Simulation summary

A surface Rh atom (bonded to H and 9 Rh, and to C of the adsorbate; 0.2 Å above the adsorbate-free surface's top heavy atom) beside reacted HCOOH (split into CHO2 (on Rh) and H (on Rh)) on adsorbate-free Rh(111) (adsorbed at a surface density of 1.01 × 10¹⁴ per cm²) was studied in r2SCAN on r2SCAN+rVV10 geometries (remark: other products may be lower), where its Bader charge of Rh (ground state) equals 0.07 e and its Bader charge of Rh (with the core hole, counting its charge) equals -0.05 e.
The reaction O-H* + HfCp2Me2 → O-Hf(C5H5)Me2* + CpH (HfCp2Me2 = bis(cyclopentadienyl)dimethylhafnium) at a full inhibitor layer of (dimethylamino)trimethylsilane (bound by SiMe3(NMe2) + H* → SiC3H9* + C2H7N; 2.5 per nm²) on amorphous HfO2 with 6.7 OH per nm² (1.19 nm² cell, gas at 10 Pa) was studied in transition-state theory on r2SCAN+rVV10 (remark: not checked against measurements; from a constrained structure, not a true saddle; one patch of a glass that a learned potential made; with estimated vibrations), where its log10 of the net rate per site in s⁻¹, ignoring competing reactions (150 °C) equals -24.0, its log10 of the net rate per site in s⁻¹, ignoring competing reactions (250 °C) equals -19.9 and its log10 of the net rate per site in s⁻¹, ignoring competing reactions (350 °C) equals -17.1.
Within r2SCAN with HSE06 band edges, F on O's site in alpha-TeO2 in P41212 (remark: the host's gap may be too narrow; the carriers probably lie mostly on the host's atoms; this method missed its lab check) is found to have a transition level above valence band (+1/-1) of 2.88 eV and a transition level below conduction band (+1/-1) of 1.29 eV.
the gas-phase ion-pair formation e⁻ + GaCl2(NEtMe) → GaCl(NEtMe)⁺ + Cl⁻ + e⁻ was studied in r2SCAN-D4//ωB97X-D3(BJ) (remark: not checked against measurements), where its thermochemical threshold energy at 0 K equals 7.70 eV.
Ir<sub>i</sub> in alpha-quartz silica in P3<sub>2</sub>21 (spin-polarized, total moment 0 μB at charge state -1 and 1 μB at charge state -2, not the lowest-energy structure but a metastable one at charge state -2) was studied in HISS (remark: such values missed their lab check), where its relaxation energy (charge -1, from the geometry of charge -2) equals 1.67 eV.
O3 adsorbed on bare rutile SnO2(110) (coverage 0.78 per nm², intact) was studied in r2SCAN+rVV10 (remark: depends on the slab's thickness), where its adsorption energy (negative if bound) equals -1.22 eV.
Within r2SCAN+rVV10, wurtzite ZnO doped with 25% Mg on the cation sites, with the dopants aligned in continuous columns along the c axis (no external stress, supercell composition Zn<sub>36</sub>Mg<sub>12</sub>O<sub>48</sub>) (remark: not checked against measurements) is found to have a static permittivity perpendicular to c (at fixed strain) of 7.58 and a static permittivity along c (at fixed strain) of 8.46.
Si<sub>Ga</sub>-N<sub>O</sub> in IGZO in P2/m (Ga and Zn ordered in rows, charge +1, spin 1/2, on the O site with 2 Ga and 2 Zn at a mean 2.03 Å, about C1 symmetry, nucleus: O with 1 Ga at 1.85 Å and 2 Zn at 1.95 to 1.96 Å, 2.67 Å from the atom with the most spin) was studied in HSE06, where its principal ¹⁷O hyperfine value (smallest in size) equals -19.8 MHz, its principal ¹⁷O hyperfine value (middle in size) equals -19.9 MHz, its principal ¹⁷O hyperfine value (largest in size) equals -52.2 MHz and its core-polarization part of the isotropic ¹⁷O hyperfine coupling equals 8.70 MHz.
Within PBE0-D3(BJ)/SMD//B3LYP-D4 with no outer waters, the aqueous conversion of [Zn(C6H5O7)(OH)(H2O)]²⁻ (distorted trigonal bipyramidal, singlet, ligand bound by 1 alcohol OH and 2 carboxyl O, protonated at coordinated alcohol O) to [Zn(C6H5O7)(OH)(H2O)2]²⁻ (square pyramidal, singlet, ligand bound by 1 alcohol OH and 1 carboxyl O, protonated at coordinated alcohol O) (balanced by liquid water; ligand, in any protonation state: citrate) (remark: not checked against measurements) is found to have a standard Gibbs energy change at 25 °C of 27.0 kJ/mol.
Within LDA, wurtzite Al<sub>0.67</sub>Sc<sub>0.33</sub>N doped with 16.7% La on the cation sites ((0001) film, -2% biaxial strain, one Al<sub>24</sub>Sc<sub>16</sub>La<sub>8</sub>N<sub>48</sub> SQS) (remark: the same calculation in HSE06 missed its lab check) is found to have a theoretical band gap (counting any defect levels) of 2.15 eV.
gaseous OCH3 (name: methoxy radical) was studied in ωB97M-V//ωB97X-D3(BJ) (remark: not checked against measurements), where its vertical ionization energy equals 10.77 eV, its adiabatic ionization energy (the cation is rearranged) equals 7.17 eV, its vertical electron affinity equals 1.28 eV and its anion vertical detachment energy equals 1.59 eV.
Within LDA on rescaled PBEsol geometries, the step running along the [011] direction on the (100) facet of copper in Fm-3m (non-reconstructed (11 -1 1) vicinal slab, 1 ML step height, 13.9 Å terrace width) (remark: the same calculation in r2SCAN+rVV10 missed its lab check) is found to have a step formation energy per period of 170 meV and a step formation energy per length of 68.0 meV/Å.
the decomposition of chemisorbed or physisorbed Ti(NH<sub>3</sub>)Br<sub>2</sub> to surface-bound Ti(NH<sub>3</sub>)Br and Br on N/Ti-terminated TiN(100) was studied in rev-vdW-DF2, where its Ti-Br distance in the transition state (breaking bond) equals 3.47 Å, its magnitude of the transition state's imaginary frequency (rigid slab) equals 36 cm-1, its net Bader charge on the adsorbate in the transition state equals -0.07 e and its zero-point correction to the forward barrier equals -0.02 eV.
hafnium nickel germanide (HfNiGe) in Pnma (r2SCAN cell and atomic positions, with c > a > b) was studied in HSE06 (remark: its Fermi surface is small, so slight doping could change this greatly), where its ballistic conductance per area (across the (111) plane) equals 0.0559 ×10¹⁵ S/m².
Within rev-vdW-DF2, an ordered monolayer of the alkyne C10H18 (R-C≡CH → RCC* + ½ H2, R = octyl) on bare Co(0001) substrate (2-molecule cell, 5.44 molecules/nm²) (remark: not checked against measurements) is found to have a reaction energy per molecule (from the uncoated surface and the gas, negative if favourable) of -2.55 eV, a reaction energy per area (from the uncoated surface and the gas, negative if favourable) of -13.9 eV/nm² and a work function of the uncoated surface of 5.23 eV.
Within PBEsol (partly with r2SCAN force constants) + T-matrix and Boltzmann transport, H<sub>O</sub> in α-gallium(III) oxide (q = +1, w/o free-carrier scattering, directional avg.) (remark: the same calculation in r2SCAN missed its lab check on dopants that give free carriers; the defect's scattering is probably a little low) is found to have a lattice thermal conductivity at 300 K (1e17 defects/cm³) of 15.3 W/(m K), a lattice thermal conductivity at 300 K (1e18 defects/cm³) of 15.2 W/(m K), a lattice thermal conductivity at 300 K (1e19 defects/cm³) of 15.1 W/(m K), a lattice thermal conductivity at 300 K (1e20 defects/cm³) of 14.3 W/(m K) and a lattice thermal conductivity at 300 K (1e21 defects/cm³) of 10.2 W/(m K).